Relaxed structures from a DFT study of Zr on Si's site near the interface of orthorhombic Hf0.5Zr0.5O2(100) on amorphous SiO2

They can include metastable forms and reference structures, such as a clean host or a free molecule. Learned potentials proposed many of the starting structures, and made any amorphous part.

A periodic cell (Hf50O348Si73Zr51, charge -1, net moment 1 μB), relaxed in HSE06:
522
Lattice="11.3553 11.343 0 -11.2586 11.343 0 0 0 25.8547" pbc="T T T"
O -1.612 7.978 0.023
O -1.561 19.325 0.029
O -0.102 10.248 0.052
O -0.048 21.59 0.063
O 2.889 5.994 0.17
O -6.342 7.642 0.247
O 4.965 7.639 0.239
O -4.513 12.409 0.181
O 6.795 12.403 0.186
O 2.942 17.341 0.167
O 0.354 6.78 0.323
O -4.031 8.848 0.264
O 7.276 8.845 0.255
O -1.943 13.231 0.282
O 9.366 13.226 0.288
O 0.407 18.127 0.326
O -8.848 10.923 0.387
O 2.453 10.915 0.378
O -6.353 15.481 0.41
O 4.96 15.481 0.411
Zr -2.19 4.122 0.965
Hf 1.099 4.971 0.967
Zr -8.846 13.177 0.966
Zr 2.458 13.172 0.972
Zr -2.14 15.469 0.961
Hf 1.152 16.32 0.971
Hf -7.741 9.298 1.078
Hf 3.564 9.29 1.061
Zr -0.011 8.59 1.212
Zr 0.039 19.933 1.221
Zr 4.652 5.838 1.315
Zr -4.472 10.691 1.292
Zr 6.837 10.683 1.293
Zr 4.701 17.179 1.317
Hf -3.077 7.396 1.411
Hf -0.8 11.945 1.443
Hf 10.512 11.945 1.45
Hf -5.346 14.128 1.371
Hf 5.962 14.125 1.373
Hf -3.029 18.74 1.41
O -0.395 3.707 1.85
O -2.517 10.751 1.752
O 8.793 10.751 1.756
O -7.018 12.962 1.79
O 4.289 12.965 1.792
O -0.345 15.055 1.847
O -4.712 6.206 1.881
O 1.863 8.459 1.886
O -4.663 17.55 1.876
O 1.913 19.804 1.894
O 2.015 3.409 2.443
O -5.99 10.09 2.41
O 5.313 10.092 2.407
O -3.571 14.673 2.435
O 2.062 14.749 2.45
O 7.735 14.67 2.438
O 0.932 1.093 2.466
O 0.976 12.435 2.46
O -2.417 5.611 2.593
O -1.402 7.931 2.568
O -2.369 16.956 2.589
O -1.356 19.276 2.573
O 3.2 5.588 2.665
O -7.153 7.917 2.671
O 4.156 7.916 2.656
O -0.282 10.232 2.691
O -4.788 12.369 2.749
O 3.241 16.93 2.66
O -0.23 21.576 2.701
O 6.52 12.366 2.756
O 0.704 6.152 2.935
O 0.751 17.502 2.936
O -3.821 8.698 2.96
O 7.484 8.707 2.953
O -8.292 10.747 3.035
O 3.012 10.752 3.027
O -5.967 15.4 3
O 5.339 15.403 3.001
O -1.515 1.631 3.11
O -1.469 12.977 3.101
Zr 0.256 2.851 3.628
Zr 2.426 7.332 3.625
Zr -6.669 11.858 3.625
Zr 4.636 11.855 3.624
Zr 0.3 14.196 3.626
Zr 2.468 18.674 3.63
Zr -4.246 5.122 3.664
Zr -2.04 9.697 3.733
Zr 9.267 9.699 3.737
Zr -4.199 16.466 3.661
Hf 3.428 4.085 4.03
Hf -0.998 6.302 4.027
Hf -5.655 8.596 3.973
Hf 5.649 8.598 3.966
Hf -10.049 10.886 3.996
Hf 1.254 10.884 3.987
Hf -3.311 13.161 4.027
Hf 7.997 13.157 4.032
Hf 3.475 15.428 4.028
Hf -0.955 17.649 4.027
O -0.96 4.248 4.524
O -5.468 6.542 4.478
O 5.838 6.546 4.471
O 1.255 8.8 4.5
O -3.2 11.111 4.528
O 8.109 11.109 4.536
O -7.749 13.342 4.466
O 3.566 13.345 4.467
O -0.911 15.596 4.521
O 1.307 20.145 4.51
O 0.513 1.288 5.034
O -6.24 10.35 5.029
O 5.071 10.351 5.029
O 0.56 12.631 5.024
O 2.758 5.825 5.125
O -1.732 8.098 5.056
O -3.959 14.911 5.059
O 7.35 14.908 5.061
O 2.805 17.166 5.123
O -1.688 19.445 5.061
O 1.684 3.558 5.233
O -2.828 5.828 5.224
O 3.947 8.088 5.247
O 1.733 14.898 5.233
O -2.781 17.175 5.221
O -7.352 8.083 5.272
O -0.585 10.381 5.27
O -5.061 12.645 5.34
O -0.537 21.725 5.281
O 6.254 12.641 5.352
O 0.194 6.54 5.715
O -4.332 8.833 5.662
O 6.969 8.832 5.662
O -8.824 11.102 5.715
O 2.486 11.105 5.7
O -2.081 13.381 5.743
O -6.568 15.616 5.71
O 4.743 15.618 5.711
O 0.241 17.888 5.711
O 9.227 13.376 5.756
Zr -2.195 4.086 6.307
Zr 4.576 6.36 6.289
Zr 0.082 8.635 6.278
Zr -4.457 10.899 6.29
Zr 6.861 10.892 6.3
Zr 2.356 13.149 6.288
Zr -8.953 13.154 6.294
Zr -2.156 15.433 6.305
Zr 4.621 17.693 6.294
Zr 0.119 19.98 6.283
Hf -3.185 7.435 6.593
Hf -7.661 9.687 6.62
Hf 3.65 9.688 6.61
Hf -0.898 11.984 6.61
Hf 10.41 11.98 6.627
Hf -3.146 18.779 6.602
Hf 1.371 5.146 6.672
Hf -5.404 14.235 6.672
Hf 5.907 14.231 6.67
Hf 1.406 16.488 6.665
O -4.882 6.255 7.114
O 1.928 8.585 7.128
O -4.83 17.586 7.104
O 1.965 19.925 7.136
O -0.361 3.994 7.171
O -2.636 10.854 7.171
O 8.675 10.854 7.185
O -7.126 13.1 7.183
O 4.179 13.115 7.189
O -0.317 15.34 7.16
O 0.826 1.145 7.599
O -1.415 7.967 7.635
O -5.905 10.247 7.647
O 0.872 12.486 7.584
O -1.372 19.312 7.644
O 3.153 5.681 7.695
O 5.401 10.26 7.659
O -3.632 14.789 7.716
O 7.676 14.791 7.721
O 3.189 17.016 7.69
O -2.535 5.703 7.841
O 4.287 7.993 7.829
O -0.285 10.232 7.817
O -2.488 17.046 7.839
O -0.23 21.571 7.838
O 1.99 3.412 7.938
O -7.046 7.994 7.874
O 2.028 14.754 7.936
O -4.745 12.518 7.979
O 6.564 12.523 7.991
O 0.758 6.281 8.337
O -3.791 8.589 8.313
O 7.511 8.597 8.316
O 3.066 10.849 8.348
O 0.798 17.635 8.333
O -1.534 1.774 8.42
O -8.243 10.833 8.37
O -1.492 13.118 8.399
O -6.012 15.322 8.417
O 5.294 15.328 8.416
Zr -4.362 5.232 8.915
Zr 2.529 7.449 8.898
Zr 9.216 9.731 8.905
Zr -2.089 9.754 8.879
Zr 0.213 14.245 8.947
Zr -4.311 16.579 8.927
Zr 2.531 18.79 8.886
Zr 0.185 2.895 8.952
Zr -6.52 12.001 8.963
Zr 4.787 12 8.964
Hf 1.219 10.842 9.137
Hf -1.089 6.431 9.177
Hf -10.089 10.828 9.16
Hf -1.07 17.781 9.199
Hf -5.603 8.721 9.285
Hf 5.684 8.736 9.292
Hf 3.469 15.397 9.346
Hf 3.436 4.068 9.373
Hf -3.328 13.283 9.352
Hf 7.984 13.279 9.36
O 1.197 8.785 9.628
O -5.596 6.628 9.684
O 5.732 6.651 9.669
O 1.253 20.126 9.663
O -0.992 4.368 9.816
O -0.932 15.714 9.818
O -3.019 11.289 9.959
O 8.296 11.287 9.978
O -7.735 13.321 9.977
O 3.589 13.336 9.983
O 0.628 1.226 10.11
O 0.665 12.586 10.091
O -1.714 8.171 10.219
O -6.133 10.485 10.23
O -1.689 19.502 10.241
O 2.744 5.846 10.264
O 5.142 10.504 10.267
O 2.783 17.186 10.25
O -2.888 5.987 10.4
O 3.873 8.23 10.443
O -0.601 10.4 10.351
O -3.95 15.057 10.407
O 7.361 15.067 10.411
O -2.843 17.31 10.396
O -0.548 21.729 10.375
O -7.416 8.216 10.547
O 1.604 3.56 10.623
O -5.066 12.821 10.632
O 6.252 12.819 10.638
O 1.664 14.901 10.623
O -4.289 8.975 10.938
O 0.012 6.567 11.002
O 6.977 8.977 10.967
O 4.716 15.67 11.043
O 0.063 17.904 11.001
O -2.132 2.234 11.137
O -9.02 10.876 11.114
O 2.249 10.895 11.055
O -2.079 13.566 11.112
O -6.602 15.634 11.055
Zr 0.115 8.685 11.42
Zr 4.508 17.764 11.439
Zr -2.248 4.298 11.491
Zr 4.57 6.46 11.49
Zr -9.078 12.918 11.506
Zr 2.217 12.906 11.493
Zr -2.217 15.64 11.496
Zr 0.115 20.001 11.452
Zr -4.577 10.995 11.675
Zr 6.74 10.985 11.696
Hf -1.273 11.776 11.661
Hf 10.041 11.775 11.676
Hf 1.272 5.3 11.834
Hf -3.076 7.579 11.826
Hf 1.277 16.62 11.849
Hf -3.19 18.863 11.945
Hf -5.328 14.44 12.128
Hf 5.959 14.413 12.104
O -4.921 6.401 12.151
O -4.877 17.653 12.195
O 1.793 8.294 12.258
Hf -7.979 9.507 12.3
Hf 3.354 9.528 12.276
O 1.834 19.612 12.283
O -0.431 4.02 12.514
O -0.384 15.341 12.51
O 0.279 1.508 12.61
O -2.859 11.153 12.58
O 8.447 11.194 12.603
O 0.324 12.839 12.604
O 3.04 5.833 12.838
O 3.051 17.185 12.82
O -1.419 8.203 12.872
O -0.348 10.349 12.938
O 3.511 12.337 12.946
O -1.394 19.522 12.894
O -0.322 21.68 12.947
O -2.526 5.83 12.988
O 4.463 7.926 12.96
O -7.807 12.391 12.974
O -2.445 17.138 12.998
O -6.168 10.429 13.06
O 5.186 10.417 13.135
O -5.189 12.637 13.128
O 6.116 12.646 13.136
O -6.689 7.763 13.173
O -3.7 15.102 13.222
O 7.503 15.179 13.228
O 1.901 3.317 13.269
O 1.945 14.638 13.27
Si 0.292 2.901 13.408
Si 0.335 14.225 13.411
O -4.018 8.313 13.523
Si -5.199 7.266 13.562
O 7.359 8.416 13.6
O -6.703 14.796 13.601
O 4.578 14.781 13.568
O 0.811 5.894 13.756
Si -6.486 11.882 13.767
Si 4.828 11.882 13.787
O 0.852 17.208 13.771
Si -0.96 9.288 14.01
Si -0.939 20.616 14.02
Si -3.494 5.183 14.138
O -8.604 9.884 14.168
O 2.697 9.91 14.152
Si -3.342 16.434 14.18
Si 2.285 6.149 14.299
Si 2.326 17.492 14.311
Si 3.174 3.544 14.382
Zr 5.866 7.614 14.372
Si 3.212 14.88 14.377
O -4.817 6.052 14.608
O 0.321 8.726 14.804
O -4.614 17.169 14.822
O 0.354 20.085 14.819
O -0.251 2.696 14.868
O -0.193 14.023 14.874
O 2.594 7.481 15.148
Si 1.891 8.96 15.149
O -2.083 9.601 15.133
O 2.896 4.924 15.176
O 9.226 9.617 15.162
O 2.951 16.261 15.162
O 2.582 18.808 15.185
Si 1.922 20.294 15.17
O -6.518 12.026 15.397
O 4.796 12.051 15.412
O -2.315 16.258 15.438
O -2.622 5.006 15.485
O -8.403 13.731 15.477
O 2.91 13.734 15.485
O -10.893 11.649 15.996
O 0.415 11.645 16.001
Si -0.237 1.781 16.196
Si -0.19 13.12 16.208
Si -7.169 13.183 16.359
Si 4.144 13.203 16.374
O -1.777 7.357 16.463
O -6.206 14.49 16.536
O -1.71 18.696 16.453
Si -2.071 8.947 16.628
O -1.743 12.933 16.608
O 9.565 12.942 16.597
O 5.111 14.511 16.555
Si -2.005 20.284 16.646
Si -1.901 5.772 16.727
O 1.801 9.552 16.676
Si -1.784 17.102 16.718
O 1.854 20.911 16.688
O -0.51 5.011 17.053
Si 0.572 10.49 17.148
O -0.386 16.415 17.172
Si 0.62 21.846 17.153
O 0.547 2.642 17.317
O 0.59 13.982 17.33
O -3.768 14.414 17.324
O -3.493 9.151 17.432
O -0.831 9.679 17.392
O 7.544 14.403 17.352
O -0.768 21.019 17.409
O 7.839 9.151 17.455
Si -5.231 14.918 17.747
Si 6.088 14.921 17.772
O -7.597 12.742 17.866
O 3.71 12.767 17.88
Si -2.558 13.524 17.864
Si 8.759 13.506 17.872
O -2.667 16.902 18.043
Si -0.223 3.816 18.122
O -2.678 5.566 18.113
Si -0.154 15.152 18.166
O -5.193 16.49 18.156
O 6.147 16.496 18.175
O -10.434 11.331 18.517
O 0.899 11.301 18.514
O -1.564 3.095 18.713
O -3.164 12.294 18.703
O 8.172 12.265 18.703
O -1.526 14.453 18.71
Si -4.203 8.914 18.898
Si 7.088 8.904 18.898
Si -3.964 5.809 19.019
O -5.706 14.076 19.041
Si -3.931 17.143 18.976
O 5.604 14.085 19.065
O -5.817 9.05 19.192
O 5.475 9.049 19.194
O 0.659 4.339 19.34
O -3.97 7.381 19.303
O 7.317 7.367 19.292
Si -7.017 13.183 19.332
Si 4.29 13.194 19.35
O 0.734 15.6 19.413
O 1.293 6.894 19.702
O 1.332 18.196 19.701
O 7.784 9.947 19.923
O -3.49 9.958 19.905
Si 0.338 10.935 19.984
Si -2.787 11.405 19.99
Si 8.517 11.377 20.002
O 0.655 20.686 20.042
Si 0.384 22.258 19.983
O 0.56 9.358 20.093
O -1.213 11.247 20.088
O 10.085 11.176 20.123
O -6.574 11.863 20.126
O 4.728 11.868 20.133
O -3.833 5.067 20.44
Si 1.17 5.43 20.38
O -8.193 8.662 20.409
O 3.094 8.721 20.423
O -7.965 13.995 20.384
O 3.35 14.005 20.407
O -3.794 16.39 20.395
Si 1.225 16.743 20.409
Si 1.562 8.226 20.587
Si -6.593 8.773 20.612
Si 4.7 8.789 20.615
Si 1.62 19.537 20.566
O 2.636 5.079 20.919
O 2.699 16.434 20.957
O -10.263 11.737 21.161
O 1.057 11.761 21.152
O -6.178 15.685 21.227
O 5.143 15.685 21.248
O -3.243 12.203 21.292
O 8.067 12.21 21.288
Si 3.568 3.887 21.432
O -6.069 7.44 21.37
O 5.198 7.444 21.367
Si 3.629 15.236 21.458
O 0.198 5.518 21.677
O -6.247 9.931 21.693
O 5.071 9.938 21.7
Si -6.575 11.5 21.707
Si 4.736 11.504 21.714
Si -4.666 15.95 21.678
Si 6.65 15.951 21.716
O 0.249 16.849 21.699
O 1.082 7.932 22.109
O 1.122 19.275 22.089
O -4.021 14.589 22.241
O 7.301 14.589 22.264
O -7.991 11.757 22.381
O 3.321 11.759 22.393
Si -4.012 12.997 22.43
Si 7.304 12.994 22.436
O -5.505 12.395 22.519
O 5.806 12.403 22.522
Si -9.564 11.97 22.581
Si 1.748 11.982 22.58
Si 0.47 6.615 22.846
O -4.734 17.106 22.814
Si 0.518 17.966 22.848
O -4.783 5.76 22.855
Si -5.813 7.013 22.913
Si 5.484 7.006 22.901
O 3.349 3.644 23.023
O 3.417 14.992 23.049
O 1.383 2.103 23.167
O 1.441 13.458 23.169
O 4.118 6.65 23.67
O -0.887 6.761 23.7
O -10.063 10.898 23.698
O 1.235 10.908 23.688
O 4.164 18.017 23.666
O -0.838 18.119 23.703
O -5.115 8.213 23.769
O 6.187 8.202 23.76
O -3.184 12.746 23.8
O 8.129 12.73 23.806
O 1.639 6.207 23.865
O 1.688 17.572 23.869
Si 2.492 2.833 24.142
Si 2.548 14.178 24.154
Si 2.854 6.928 24.677
Si 2.904 18.286 24.682
O -7.96 13.072 24.979
O 3.347 13.067 24.988
O 2.696 8.458 25.163
O 2.746 19.813 25.177
Si -1.104 6.439 25.291
Si -5.413 8.672 25.272
Si 5.894 8.668 25.263
Si -10.157 11.086 25.284
Si 1.144 11.088 25.276
Si -3.327 13.25 25.301
Si 7.982 13.241 25.305
Si -1.052 17.788 25.293
O 1.863 3.572 25.497
O -0.618 4.797 25.548
O 1.916 14.915 25.508
O -0.565 16.147 25.547
O 5.223 10.091 25.644
O -6.084 10.097 25.651
O 7.498 14.742 25.66
O -3.811 14.75 25.659
O 0.593 1.208 25.798
O -2.654 5.894 25.837
O 0.639 12.552 25.794
O -2.603 17.241 25.834
